Calculated properties

PET-OMat-S (machine-learned potential) gives calcium on the lanthanum site in La2MgSi2 (space group P4/mbm) (1-in-12 replacement) an energy of substitution of 0.66 eV. DFT (LDA) predicts that Zr substituting for Bi in Cs2LiBiCl6 (space group Fm-3m) (1 in 4) (remark: doubtful: it includes the strain energy of another functional's geometry) has an energy of substitution of -2.96 eV. DFT (r2SCAN) predicts that Al substituting for In in In2Ga2P3As (space group Amm2) (1 in 8) has an energy of substitution of -0.72 eV. r²SCAN+rVV10 gives sodium on the tantalum site in wolframite-type gallium orthotantalate (1-in-8 replacement) an energy of substitution of 13.46 eV. MACE-MPA-0 (machine-learned potential) gives bismuth on the selenium site (site 2 of 4) in Zn7S3Se4 (space group R3m) (1-in-12 replacement) an energy of substitution of 2.52 eV. optB88-vdW gives silicon on the titanium site in alpha-Cr2Ti (1-in-8 replacement) (remark: doubtful: it includes the strain energy of another functional's geometry) an energy of substitution of 0.38 eV. DFT-PBEsol gives bismuth on the germanium site (next to 5 Ge, 2 Mo and 3 W) in Mo4WGe10 (space group Fmmm) (1-in-30 replacement) an energy of substitution of 2.42 eV. DFT (r2SCAN) predicts that Co substituting for Fe in VFeIrPt (space group Pmmm) (1 in 8) (remark: doubtful) has an energy of substitution of 0.36 eV. DFT-PBEsol predicts that tin on the indium site in Al2InAs3 (space group Pmn2_1) (1-in-4 replacement) (remark: doubtful) has an energy of substitution of 0.94 eV. PET-OMAD-S (machine-learned potential) predicts that selenium on the tellurium site (site 1 of 2) in InSbTe2 (space group R3m) (1-in-14 replacement) has an energy of substitution of -0.24 eV. hybrid DFT (HSE06) predicts that Br substituting for S in Y4SeS2 (space group R-3m) (1 in 8) has an energy of substitution of 2.52 eV. DFT (r2SCAN) gives tin on the silicon site (site 3 of 4) in GeSi3 (space group P-4m2) (1-in-24 replacement) an energy of substitution of 0.55 eV.